With DFT (r2SCAN), we obtain for Mg substituting for Cu (Mg$_\text{Cu}$) in Cu$_2$O [Pn$\bar{3}$m] a Bader charge of the Mg atom in charge state +1 of 1.70 e.
With DFT (r2SCAN), we obtain for substitutional Mg (Mg$_\text{C}$) in C [Fd$\bar{3}$m] a Bader charge of the Mg atom in charge state 0 of 1.60 e, a Bader charge of the Mg atom in charge state -1 of 1.60 e and a Bader charge of the Mg atom in charge state -2 of 1.61 e.
With DFT (r2SCAN), we obtain for Mg substituting for Pb (Mg$_\text{Pb}$) in tetragonal PbTiO$_3$ [P4mm] a Bader charge of the Mg atom in charge state 0 of 1.77 e.
With r2SCAN+rVV10, we obtain for Mg substituting for Cd (Mg$_\text{Cd}$) in wurtzite CdS a Bader charge of the Mg atom in charge state 0 of 1.68 e.
With r2SCAN+rVV10, we obtain for a top Mg atom (originally bonded to 5 O) carrying 2 Cl and 1 TMEDA (the surface has 2 H on its O atoms; TMEDA = tetramethylethylenediamine) on clean MgO(100) surface (cell area 1.41 nm²) (remark: a state may be metastable) a q$_{Bader}$(Mg) of 1.71 e, a net Bader charge of all ligands of -1.82 e, an outward displacement Δz of the magnesium atom of 2.19 Å, a shortest surface bond of the Mg atom of 1.96 Å and a remaining back-bond count of the Mg atom to the surface of 1.
Calculations on Mg substituting for W (Mg$_\text{W}$) in 2H-WSe$_2$ with r2SCAN+rVV10 yield a Bader charge of the Mg atom in charge state 0 of 1.67 e, a Bader charge of the Mg atom in charge state -1 of 1.67 e and a Bader charge of the Mg atom in charge state -2 of 1.67 e.
With DFT (r2SCAN), we obtain for the Mg interstitial (Mg$_\text{i}$) in wurtzite ZnO [P6$_3$mc] a Bader charge of the Mg atom in charge state +2 of 1.74 e.
With DFT (r2SCAN), we obtain for the Mg interstitial (Mg$_\text{i}$) in tetragonal BaTiO$_3$ (remark: the perfect host is probably unstable at 0 K) a Bader charge of the Mg atom in charge state +2 of 1.71 e.
Calculations on interstitial Mg in monoclinic As2Se3 [P21/c] with r2SCAN+rVV10 yield a Bader charge of the Mg atom in charge state +2 of 1.66 e, a Bader charge of the Mg atom in charge state +1 of 1.66 e and a Bader charge of the Mg atom in charge state 0 of 1.66 e.
Calculations on a top Mg atom (originally bonded to 5 F) carrying 2 hfac (the surface has 2 F fewer) on MgF2(110) (1.58 nm² cell) with r2SCAN+rVV10 (remark: a state may be metastable) yield a q$_{Bader}$(Mg) of 1.80 e, a net Bader charge of all ligands of -1.81 e, an outward displacement Δz of the magnesium atom of 0.27 Å, a shortest surface bond of the Mg atom of 1.92 Å and a remaining back-bond count of the Mg atom to the surface of 4.
With DFT (r2SCAN), we obtain for the Mg interstitial (Mg$_\text{i}$) in zinc-blende ZnSe a Bader charge of the Mg atom in charge state +2 of 1.66 e.
Calculations on the Mg interstitial (Mg$_\text{i}$) in zinc-blende BP [F$\bar{4}$3m] with DFT (r2SCAN) yield a Bader charge of the Mg atom in charge state +2 of 1.65 e and a Bader charge of the Mg atom in charge state +1 of 1.64 e.
With r2SCAN+rVV10, we obtain for a top Mg atom (originally bonded to 5 Cl) carrying 2 NMe3 on (10$\bar{1}$4)-oriented MgCl$_2$ surface (cell area 1.56 nm²) (remark: a state may be metastable) a q$_{Bader}$(Mg) of 1.73 e, a net Bader charge of all ligands of -0.02 e, an outward displacement Δz of the magnesium atom of 1.52 Å, a shortest surface bond of the Mg atom of 2.46 Å and a remaining back-bond count of the Mg atom to the surface of 3.
With DFT (r2SCAN), we obtain for Mg on Y's site in cubic Y2O3 [Ia-3] (on the 24d site with 6 O neighbours at a mean 2.28 Å) a Bader charge of the Mg atom in charge state +1 of 1.76 e and a Bader charge of the Mg atom in charge state -1 of 1.77 e.
Calculations on substitutional Mg (Mg$_\text{Ge}$) in diamond-cubic Ge with DFT (r2SCAN) yield a Bader charge of the Mg atom in charge state 0 of 1.51 e, a Bader charge of the Mg atom in charge state -1 of 1.52 e and a Bader charge of the Mg atom in charge state -2 of 1.53 e.
Calculations on the Mg interstitial (Mg$_\text{i}$) in α-Si$_3$N$_4$ with DFT (r2SCAN) yield a Bader charge of the Mg atom in charge state +2 of 1.75 e and a Bader charge of the Mg atom in charge state 0 of 1.73 e.